compound & space group & theory & result \\
\hline
tetragonal Be$_3$Te$_2$IBr & I$\bar{4}$2d & DFT-r2SCAN & net moment 0.00 μB/atom \\
InAs: the InAs(110) surface with 1 O and 2 S added, structure c88027 & - & DFT-r2SCAN & energy from the start -0.09 eV \\
cubic NiMn$_3$O$_8$ & P4$_3$32 & r2SCAN+U & energy of formation -1.49 eV/atom \\
orthorhombic Sc$_2$Mo$_3$O$_{12}$ & - & DFT-HSE06 & calculated least direct gap 5.24 eV \\